DFT results

We ran CAM-B3LYP on Se on the C site in rhombohedral beta-CuCNS (25% Se doping) (remark: doubtful) and found that its calculated largest gap near EF is 3.789 eV. When CuCNS (β, R3m) is measured, the optical gap is 3.6 eV (p-type, absorption edge at 345 nm, diffuse reflectance).